Simulation summary

According to DD-PBE0 on HSE06 geometries, the point defect Tc_Si in zincblende SiGe (an ordered alloy, charge 0, spin 1/2, about D2d symmetry, nucleus: Tc with 4 Ge at 2.42 to 2.43 Å, part of the defect and with the most spin) (remark: not checked against measurements) has a quadrupole coupling constant C_Q of ⁹⁹Tc of -34.9 MHz.